r2SCAN run on rhombohedral Cr2SbO3(BO3) in R3 finished: magnetization M = 0.0 Bohr magnetons per atom
r²SCAN+U run on tetragonal CuNiO2 in P4/mmm finished: magnetization M = 0.0 Bohr magnetons per atom
r²SCAN+rVV10 run on FeSeBr in Pmn21 finished: magnetization M = 0.0 Bohr magnetons per atom
r2SCAN run on trigonal Ti2In in P-3m1 finished: magnetization M = 0.3 Bohr magnetons per atom